{"compound": "UPbK2O6", "space_group": "Fm-3m", "method": "r2SCAN", "mean Bader basin volume (K) [Å³]": 17.9, "mean Bader basin volume (Pb) [Å³]": 13.7, "mean Bader basin volume (U) [Å³]": 13.9, "mean Bader basin volume (O) [Å³]": 14.8}
{"compound": "RhRuHfSc", "space_group": "F-43m", "method": "r2SCAN", "mean Bader basin volume (Sc) [Å³]": 9.8, "mean Bader basin volume (Hf) [Å³]": 13.3, "mean Bader basin volume (Ru) [Å³]": 22.0, "mean Bader basin volume (Rh) [Å³]": 21.7}
{"compound": "monostrontium ruthenate", "space_group": "C2/c", "method": "r2SCAN", "mean Bader basin volume (Sr) [Å³]": 17.3, "mean Bader basin volume (Ru) [Å³]": 11.4, "mean Bader basin volume (O) [Å³]": 13.6}
{"compound": "C13H15NO5", "space_group": "P-1", "method": "r2SCAN+rVV10", "mean Bader basin volume (C) [Å³]": 8.4, "mean Bader basin volume (H) [Å³]": 6.1, "mean Bader basin volume (O) [Å³]": 14.0, "mean Bader basin volume (N) [Å³]": 13.8}
{"compound": "NpCuCsS3", "space_group": "Cmcm", "method": "r2SCAN+rVV10", "mean Bader basin volume (Cs) [Å³]": 35.9, "mean Bader basin volume (Cu) [Å³]": 13.4, "mean Bader basin volume (Np) [Å³]": 18.8, "mean Bader basin volume (S) [Å³]": 29.1}
{"compound": "InPtIrMg", "space_group": "F-43m", "method": "r2SCAN", "mean Bader basin volume (Mg) [Å³]": 5.1, "mean Bader basin volume (Ir) [Å³]": 22.9, "mean Bader basin volume (Pt) [Å³]": 22.4, "mean Bader basin volume (In) [Å³]": 14.1}
{"compound": "CdHg3Te4", "space_group": "P-43m", "method": "r2SCAN+rVV10", "mean Bader basin volume (Hg) [Å³]": 29.9, "mean Bader basin volume (Cd) [Å³]": 24.9, "mean Bader basin volume (Te) [Å³]": 40.8}
{"compound": "RhCoMn2As2", "space_group": "Pm", "method": "r2SCAN", "mean Bader basin volume (Mn) [Å³]": 11.1, "mean Bader basin volume (Co) [Å³]": 11.9, "mean Bader basin volume (Rh) [Å³]": 16.7, "mean Bader basin volume (As) [Å³]": 17.1}
{"compound": "MgSrK2Br6", "space_group": "P21/c", "method": "r2SCAN+rVV10", "mean Bader basin volume (K) [Å³]": 21.9, "mean Bader basin volume (Sr) [Å³]": 19.1, "mean Bader basin volume (Mg) [Å³]": 6.0, "mean Bader basin volume (Br) [Å³]": 41.5}
{"compound": "AuCa2SrN", "space_group": "P4/mmm", "method": "r2SCAN", "mean Bader basin volume (Sr) [Å³]": 19.8, "mean Bader basin volume (Ca) [Å³]": 15.3, "mean Bader basin volume (Au) [Å³]": 49.0, "mean Bader basin volume (N) [Å³]": 20.3}
{"compound": "Au2BaGeTe2S2", "space_group": "C2", "method": "r2SCAN+rVV10", "mean Bader basin volume (Ba) [Å³]": 29.6, "mean Bader basin volume (Au) [Å³]": 28.0, "mean Bader basin volume (Ge) [Å³]": 16.1, "mean Bader basin volume (Te) [Å³]": 36.8, "mean Bader basin volume (S) [Å³]": 28.8}
{"compound": "Li4VTe3O12", "space_group": "P2", "method": "r2SCAN", "mean Bader basin volume (Li) [Å³]": 3.2, "mean Bader basin volume (V) [Å³]": 7.0, "mean Bader basin volume (Te) [Å³]": 10.7, "mean Bader basin volume (O) [Å³]": 14.1}
{"compound": "Hf3Fe8In", "space_group": "R3m", "method": "r2SCAN", "mean Bader basin volume (Hf) [Å³]": 14.3, "mean Bader basin volume (Fe) [Å³]": 14.0, "mean Bader basin volume (In) [Å³]": 18.0}
{"compound": "MgScCa", "space_group": "P4/nmm", "method": "r2SCAN", "mean Bader basin volume (Ca) [Å³]": 24.2, "mean Bader basin volume (Sc) [Å³]": 20.7, "mean Bader basin volume (Mg) [Å³]": 41.3}
{"compound": "AlGa2ZnLa", "space_group": "I-4m2", "method": "r2SCAN", "mean Bader basin volume (La) [Å³]": 23.1, "mean Bader basin volume (Zn) [Å³]": 17.4, "mean Bader basin volume (Ga) [Å³]": 23.3, "mean Bader basin volume (Al) [Å³]": 12.3}
{"compound": "Cu2AsO5", "space_group": "Cmcm", "method": "r2SCAN", "mean Bader basin volume (Cu) [Å³]": 8.6, "mean Bader basin volume (As) [Å³]": 6.3, "mean Bader basin volume (O) [Å³]": 12.4}
{"compound": "Pd4GeSi", "space_group": "Pnma", "method": "r2SCAN", "mean Bader basin volume (Pd) [Å³]": 16.0, "mean Bader basin volume (Ge) [Å³]": 13.8, "mean Bader basin volume (Si) [Å³]": 10.1}
{"compound": "Bi4PtPd2", "space_group": "C2/m", "method": "r2SCAN+rVV10", "mean Bader basin volume (Pd) [Å³]": 20.3, "mean Bader basin volume (Pt) [Å³]": 22.3, "mean Bader basin volume (Bi) [Å³]": 26.6}
{"compound": "Al4ScY5", "space_group": "P4/mmm", "method": "r2SCAN", "mean Bader basin volume (Y) [Å³]": 19.3, "mean Bader basin volume (Sc) [Å³]": 26.8, "mean Bader basin volume (Al) [Å³]": 30.2}
{"compound": "GaZnCa", "space_group": "P63/mmc", "method": "r2SCAN", "mean Bader basin volume (Ca) [Å³]": 14.2, "mean Bader basin volume (Zn) [Å³]": 22.7, "mean Bader basin volume (Ga) [Å³]": 26.7}
{"compound": "In2Ni2Mg", "space_group": "P-3m1", "method": "r2SCAN", "mean Bader basin volume (Mg) [Å³]": 6.0, "mean Bader basin volume (Ni) [Å³]": 17.9, "mean Bader basin volume (In) [Å³]": 21.7}
{"compound": "TiVSi", "space_group": "Pnma", "method": "r2SCAN", "mean Bader basin volume (Ti) [Å³]": 10.7, "mean Bader basin volume (V) [Å³]": 12.1, "mean Bader basin volume (Si) [Å³]": 20.0}
{"compound": "GaPt4Y", "space_group": "Cmcm", "method": "r2SCAN", "mean Bader basin volume (Y) [Å³]": 13.7, "mean Bader basin volume (Pt) [Å³]": 19.7, "mean Bader basin volume (Ga) [Å³]": 10.8}
{"compound": "CeNiSi2", "space_group": "Cmcm", "method": "r2SCAN", "mean Bader basin volume (Ce) [Å³]": 19.4, "mean Bader basin volume (Ni) [Å³]": 14.4, "mean Bader basin volume (Si) [Å³]": 17.1}
{"compound": "CuC5O2N2H3Br", "space_group": "Pmc21", "method": "r2SCAN+rVV10", "mean Bader basin volume (Cu) [Å³]": 10.6, "mean Bader basin volume (C) [Å³]": 8.2, "mean Bader basin volume (O) [Å³]": 16.7, "mean Bader basin volume (N) [Å³]": 13.0, "mean Bader basin volume (H) [Å³]": 5.4, "mean Bader basin volume (Br) [Å³]": 36.1}
{"compound": "BiMnSe3", "space_group": "P21/m", "method": "r2SCAN+rVV10", "mean Bader basin volume (Bi) [Å³]": 24.1, "mean Bader basin volume (Mn) [Å³]": 11.5, "mean Bader basin volume (Se) [Å³]": 30.2}
{"compound": "InAg5Ca", "space_group": "I-4m2", "method": "r2SCAN", "mean Bader basin volume (Ca) [Å³]": 14.6, "mean Bader basin volume (Ag) [Å³]": 21.4, "mean Bader basin volume (In) [Å³]": 19.6}
{"compound": "calcium hafnium oxide", "space_group": "P4mm", "method": "r2SCAN", "mean Bader basin volume (Ca) [Å³]": 13.5, "mean Bader basin volume (Hf) [Å³]": 9.9, "mean Bader basin volume (O) [Å³]": 15.3}
{"compound": "Ra2MnPaO6", "space_group": "I4/mmm", "method": "r2SCAN+U", "mean Bader basin volume (Ra) [Å³]": 25.4, "mean Bader basin volume (Mn) [Å³]": 8.5, "mean Bader basin volume (Pa) [Å³]": 15.0, "mean Bader basin volume (O) [Å³]": 13.7}
{"compound": "Sr2PtSn3", "space_group": "Cm", "method": "r2SCAN", "mean Bader basin volume (Sr) [Å³]": 20.2, "mean Bader basin volume (Pt) [Å³]": 31.3, "mean Bader basin volume (Sn) [Å³]": 31.0}
{"compound": "Ta4AlC2S", "space_group": "P-6m2", "method": "r2SCAN", "mean Bader basin volume (Ta) [Å³]": 13.6, "mean Bader basin volume (Al) [Å³]": 17.5, "mean Bader basin volume (C) [Å³]": 11.1, "mean Bader basin volume (S) [Å³]": 17.6}
{"compound": "Au2CaSrSb2", "space_group": "P-3m1", "method": "r2SCAN+rVV10", "mean Bader basin volume (Sr) [Å³]": 19.7, "mean Bader basin volume (Ca) [Å³]": 14.3, "mean Bader basin volume (Au) [Å³]": 29.3, "mean Bader basin volume (Sb) [Å³]": 32.7}